Simulation summary

Crystal  Space group  System  Method  Remark  Result
the gas-phase addition VOCl3 + HI → V(OH)Cl3I  -  -  ωB97X-D3(BJ)  -  entropy of activation at 298 K with respect to the free reactants (singlet channel, 1 bar standard state) -143.0 J/(mol K); ZPE contribution to ΔH‡ relative to the separated reactants on the singlet surface -1.0 kJ mol⁻¹
cubic VN  No. 225  tensile axis ∥ [111], all other σ_ij = 0  PBEsol  in r2SCAN the structure is unstable, or nearly so, even before it's strained  true stress at 15% elongation 40.4 GPa; true stress at 17.5% elongation 48.3 GPa; true stress at 20% elongation 56.6 GPa; true stress at 22.5% elongation 64.8 GPa; true stress at 25% elongation 72.4 GPa; true stress at 27.5% elongation 79.3 GPa
transfer of one bromine atom from ScBr3* to the surface, leaving ScBr2*, on Al3Sc(111) (Al/Sc-terminated, 3.4 preadsorbed CH3CH(CH2)CH3/nm²)  -  A = 1.16 nm²  RPBE//rev-vdW-DF2  the barrier may be too high, as the path starts above the reactants' lowest state; the saddle has no imaginary mode on a rigid slab; the layer rearranges into a higher form than its reference, and a lower one may exist  transition-state energy relative to that on the clean surface, both referenced to the gas phase 2.82 eV
baddeleyite (ZrO2)  -  Hf–F defect pair (HfZr–FO), charge 0, spin 1/2, on the O site with 3 Zr at a mean 2.09 Å, about C1 symmetry, nucleus: Zr with 7 O at 2.09 to 2.28 Å, 3.37 Å from the atom with the most spin  HSE06  not checked against measurements  ⁹¹Zr nuclear quadrupole coupling constant (NQCC) -20.1 MHz; asymmetry parameter η 0.16
gaseous AsMe2(NiPr2)  -  name: (diisopropylamino)dimethylarsine  G0W0@ωB97X-D3(BJ)//ωB97X-D3(BJ)  not checked against measurements  E_B of occupied level 16 (numbered from the HOMO, degenerate levels grouped) 22.1 eV; E_B of occupied level 17 (numbered from the HOMO, degenerate levels grouped) 22.7 eV; E_B of occupied level 18 (numbered from the HOMO, degenerate levels grouped) 23.5 eV; E_B of occupied level 19 (numbered from the HOMO, degenerate levels grouped) 24.8 eV; E_B of occupied level 20 (numbered from the HOMO, degenerate levels grouped) 27.5 eV
the gas-phase protolysis SnCl2F2 + HF → SnClF3 + HCl  -  -  ωB97X-D3(BJ)  -  ΔS_rxn at 298 K and 1 bar -0.2 J/(mol K); change in zero-point energy on reaction -4.4 kJ mol⁻¹
Al vacancy near the interface of SiO2 on the polar faces of Al0.25Ga0.75N  -  interface 1, metal-polar (0001) surface of Al0.25Ga0.75N adjoining SiO2: site 5.9 Å within Al0.25Ga0.75N, bonded to 4 N  TASK  one site in one model; the defect moves or rebonds away from this site; not converged with the cell's size; an unsure charge correction; a broken-symmetry spin state; the same calculation in HSE06 missed its lab check  effective correlation energy U for defect charge q = +2 -0.56 eV
cubic CoSi  No. 198  free-standing (100) nanofilm (thickness 1.75 nm), 32 atomic layers, Co/Si termination on both surfaces, each cut 0.87 Å above the next Co/Si layer, ordered O adlayer on the top surface at 5.2 atoms/nm², T = 300 K, transport along the higher-conductance in-plane <100> direction  PBEsol on rescaled r²SCAN geometries  not checked against measurements; for the clean film: functionals differ widely on its moments  ballistic conductance relative to the clean film along the same crystal direction 0.846
wurtzite AlN  No. 186  Si–Sc defect pair (SiAl–ScAl), lowest-energy structure taken separately for each charge  HSE06  not checked against measurements  Ω_rel for q = +1 with E_F at the valence-band maximum 3.4 Å³; charge-state +1 relaxation volume, Fermi level pinned to the conduction band edge 10.4 Å³; ∂E^f/∂ε_biax, (001) plane, tensile ε > 0, q = +1, E_F = VBM -16 meV/%; minimum ∂E_form/∂ε over orientations, uniaxial tension along [100] with lateral relaxation, charge state +1, Fermi level at E_v -22 meV/%; formation energy change per unit tensile strain under [100] uniaxial stress, highest value over orientations, q = +1, E_F at the valence band maximum 3 meV/%
a single Co adatom on Cu(100) with Pt in a quarter of its top layer  -  -  transition-state theory on RPBE with r²SCAN+rVV10's prefactor  not checked against measurements; the added element's arrangement is assumed  surface-diffusion hop rate per path, lowest-barrier direction, 25 °C 14 s⁻¹; surface-diffusion hop rate per path, lowest-barrier direction, 100 °C 2700 s⁻¹; surface-diffusion hop rate per path, lowest-barrier direction, 250 °C 1.1e+06 s⁻¹; surface-diffusion hop rate per path, lowest-barrier direction, 400 °C 3.2e+07 s⁻¹
cubic AlAs  No. 216  sheared along [11-2] on the (111) plane with hydrostatic pressure held at 4 GPa, remaining stresses relaxed, stress and strain referenced to the hydrostatically compressed crystal  r2SCAN  -  true stress in shear at 21% strain 4.76 GPa; true stress in shear at 24.5% strain 5.14 GPa; true stress in shear at 28% strain 5.46 GPa; true stress in shear at 31.5% strain 5.70 GPa; true stress in shear at 35% strain 5.80 GPa; true stress in shear at 38.5% strain 5.85 GPa
gaseous Ir(CH3CH(CH3)O)Cl2  -  -  PW6B95-D3(BJ)//ωB97X-D3(BJ)  strong spin-orbit coupling is left out  ΔE_ST (triplet minus singlet) 14.9 kJ mol⁻¹
cubic Rh  No. 225  tensile axis ∥ [221], all other σ_ij = 0  r2SCAN  past the first instability in r2SCAN  lowest normal-mode frequency of a small supercell at tensile strain ε = 8.8% (centre-of-mass translations omitted, negative for an unstable mode) -1.31 THz
diamond cubic Si  -  Se–N defect pair (SeSi–NSi), charge 0, spin 1/2, about C3v symmetry, nucleus: Si with 4 Si at 2.36 Å, 5.88 Å from the atom with the most spin, mean of 6 alike  HSE06  the cell is far too small for this state; sensitive to the k-mesh; the isotropic part lacks core polarization  weakest principal silicon-29 hyperfine coupling -15.2 MHz; ²⁹Si A-tensor principal component of second-largest magnitude -15.4 MHz; ²⁹Si principal hyperfine coupling constant of largest magnitude -16.5 MHz
amorphous InZnO_x (In/Zn = 1/5)  -  O atom (bonded to 1 In and 3 Zn; 2.76 Å from the defect) at two interstitial H from a split H2 (charge 0; as one H on metal and a hydroxyl; the metals nearest to either H are Zn at 1.6 Å, Zn at 2.4 Å, Zn at 2.5 Å, In at 2.6 Å and In at 2.7 Å)  LAK on r²SCAN geometries  such values missed their lab check; a learned potential made the glass; includes a lasting rearrangement of the glass  ¹⁷O quadrupole coupling constant (C_Q) 2.43 MHz
bromellite (BeO)  -  Nb incorporated on the Be sublattice (NbBe)  HSE06  -  minimum Nb–O interatomic distance in charge state -3 2.05 angstrom; Nb displacement from the ideal lattice site, charge state -3 0.61 angstrom; minimum Nb–O interatomic distance in charge state -4 2.08 angstrom; Nb displacement from the ideal lattice site, charge state -4 0.63 angstrom
fluorinated (-111) facet of m-HfO2 carrying 18.3 F per square nanometre  -  ligand transfer F* + SnCl4 → Cl* + SnFCl3, which hands Cl to a top Hf atom (originally bonded to 5 F and 3 O), cell area 1.31 nm²  r²SCAN+rVV10  not checked against measurements; the starting site has a lower form; the surface is metastable, as it has a lower form  most strongly bound state energy found, relative to the isolated reactants -0.76 eV; reaction energy from the deepest bound state found to the separated products 1.51 eV
amorphous phase of In-Ga-Zn-O with 1:3:6 cation stoichiometry  -  O atom (neighbours Zn at 1.97 Å (which has 4 O), Zn at 2.04 Å (4 O), In at 2.09 Å (5 O), In at 2.33 Å (6 O); 2.45 Å from the defect) at an O vacancy (charge 0; the missing O was bonded to 1 Ga and 3 Zn; nearest metals Ga at 1.4 Å, Zn at 1.7 Å, Zn at 1.8 Å, Zn at 2.5 Å and Zn at 3.5 Å), 1 eV broadening, energies calibrated against the measured ZnO peak  LAK with a full core hole on r²SCAN geometries  not checked against measurements; a learned potential made the glass  O K-edge absorption cross section at the 1st of 3 peaks 1.13 Mb; cross section at the 2nd of 3 maxima in the O K-edge NEXAFS 0.64 Mb; oxygen K-edge X-ray absorption cross section at peak 3 of 3 0.62 Mb
reaction AlBr* + H* → Al* + HBr* on Al-terminated D023-ZrAl3(110)  -  -  RPBE//rev-vdW-DF2  this method puts whole depositions too far uphill  reaction energy E_rxn, non-interacting separate adsorbates 1.51 eV
luzonite Ga0.75Al0.25As  -  Fe incorporated on the Al sublattice (FeAl), ordered alloy  HSE06  -  minimum Fe–As interatomic distance in charge state 0 2.44 angstrom; Fe displacement from the ideal lattice site, charge state 0 0.00 angstrom; minimum Fe–As interatomic distance in charge state -1 2.46 angstrom; Fe displacement from the ideal lattice site, charge state -1 0.00 angstrom
amorphous GaZnO_x (Ga/Zn = 1/1)  -  O atom (bonded to 1 Ga and 3 Zn; 3.73 Å from the defect) at interstitial H (charge -1; as a hydroxyl; nearest metals Ga at 2.5 Å, Ga at 2.6 Å, Zn at 2.6 Å, Zn at 2.9 Å and Zn at 3.4 Å)  r2SCAN  such values missed their lab check; a learned potential made the glass; metals trap two of the electrons; includes a lasting rearrangement of the glass  ¹⁷O quadrupole coupling constant (C_Q) -2.21 MHz; electric field gradient asymmetry parameter 0.68
alpha-quartz SiO2  No. 154  Ga–Al defect pair (GaSi–AlSi), charge -1, spin 1/2, about C1 symmetry, nucleus: Si with 4 O at 1.58 to 1.63 Å, 3.67 Å from the atom with the most spin  HSE06  the isotropic part lacks core polarization  ²⁹Si a_iso 0.98 MHz; anisotropic ²⁹Si hyperfine constant b (A∥ = a + 2b) -0.28 MHz
CH adsorbed on Al/Co-terminated CoAl(110) precovered with 7.7 Al(CH3) per nm²  -  0.91 nm² cell  rev-vdW-DF2  -  work function shift upon adsorption -0.08 eV; ω_max of the adsorbate (harmonic) 2986 cm^-1
alpha-Ga2O3  R-3c  S on O's site, neutral, 1e20 defects/cm³  PBEsol (partly with r²SCAN force constants) + T-matrix and Boltzmann transport  the same calculation in r2SCAN missed its lab check  mode-averaged phonon scattering rate at 1.5 THz due solely to defect-induced mass disorder 0.013 ns⁻¹; mode-averaged phonon scattering rate at 2 THz due solely to defect-induced mass disorder 0.042 ns⁻¹; mode-averaged phonon scattering rate at 3 THz due solely to defect-induced mass disorder 0.21 ns⁻¹; mode-averaged phonon scattering rate at 4 THz due solely to defect-induced mass disorder 0.43 ns⁻¹; mode-averaged phonon scattering rate at 6 THz due solely to defect-induced mass disorder 0.57 ns⁻¹; mode-averaged phonon scattering rate at 8 THz due solely to defect-induced mass disorder 12 ns⁻¹
cleavage of the Ge–Ge bond in the Ge cluster model Ge(GeH3)(OH)2-GeH3 by aqueous HF2⁻  -  4 additional explicit water molecules, 1 M etchant, associative mechanism  r²SCAN-D4/SMD//B3LYP-D4  this method missed its lab check; ωB97M-V's barriers for Ge and SiGe are far above those from measured etch rates  free energy of activation ΔG_act (25 °C, max. rise from reactants or any prior minimum) 102.6 kJ mol⁻¹; log10 of the per-bond transition state theory rate in s⁻¹ at 25 °C in 1 M etchant -5.2
the gas-phase silylation Sb(N(CH3)2)3 + Si2H6 → Sb(N(CH3)2)2(SiH3) + SiH3N(CH3)2  -  -  ωB97X-D3(BJ)  -  ΔS_rxn at 298 K and 1 bar 31.1 J/(mol K); change in zero-point energy on reaction 3.0 kJ mol⁻¹
polar Pca2₁ phase of HfO2 with 6.25 cat.% Li and compensating vacancies on 4.69% of O sites  -  no applied stress, one quasirandom Hf30Li2O61 supercell, single-domain homogeneous reversal by way of the T phase (P4_2/nmc)  r²SCAN+rVV10  this method missed its lab check; the tetragonal structure is distorted; real films switch at far lower fields  intrinsic coercive field from the maximum slope of the switching path, forward 9.1 MV/cm; E_c (intrinsic, max. path slope, backward) 11.8 MV/cm
aqueous-phase acidic hydrolysis of the silicon–nitrogen bond by H3O⁺ in silicon nitride modeled as the SiF3-N(SiH3)2 cluster  -  6 additional explicit water molecules, 1 M etchant, associative mechanism  LC-ωPBE-D3(BJ)/SMD//B3LYP-D4  this method missed its lab check; probably too high, as the hydronium must stay beside the bond; ωB97M-V's Si-N barriers are far below those from measured etch rates  free energy of activation ΔG_act (25 °C, max. rise from reactants or any prior minimum) 41.1 kJ mol⁻¹; log10 of the per-bond transition state theory rate in s⁻¹ at 25 °C in 1 M etchant 5.6
reaction Mo((CH3)3CN)2(N(CH3)2)2* → Mo((CH3)3CN)(N(CH3)2)2* + (CH3)3CN* on Si-terminated tetragonal MoSi2(112) precovered with 2.4 N(CH3)2 per nm²  -  A = 1.65 nm²  RPBE//rev-vdW-DF2  the surface itself rearranges; the layer rearranges into a higher form than its reference, and a lower one may exist; the reactant is unbound in this method, so this means little  activation barrier relative to the adsorbed reactant 2.62 eV
wurtzite GaN  -  S–Li defect pair (SN–LiGa), lowest-energy structure taken separately for each charge  r2SCAN  not checked against measurements  Ω_rel for q = -1 with E_F at the valence-band maximum 10.7 Å³; charge-state -1 relaxation volume, Fermi level pinned to the conduction band edge 5.0 Å³; ∂E^f/∂ε_biax, (001) plane, tensile ε > 0, q = -1, E_F = VBM -167 meV/%; minimum ∂E_form/∂ε over orientations, uniaxial tension along [100] with lateral relaxation, charge state -1, Fermi level at E_v -63 meV/%; formation energy change per unit tensile strain under [100] uniaxial stress, highest value over orientations, q = -1, E_F at the valence band maximum -53 meV/%
zinc-blende GaAs  F-43m  interstitial Fe, charge +1, spin 3/2, about C3v symmetry, nucleus: Ga with 4 As at 2.39 to 2.50 Å and 1 Fe at 2.62 Å, 2.62 Å from the atom with the most spin  DD-PBE0 on HSE06 geometries  -  local spin population from Voronoi analysis 0.002 electrons
initially pristine α-MoO3(010) with HBr adsorbed at 1.5 nm⁻²  -  reaction HBr(g) → HBr(surface, split or whole), cell area 1.29 nm²  RPBE//r²SCAN+rVV10  not checked against measurements; the slab may be too thin  ΔE_r averaged over coverage from 0 to this value 0.13 eV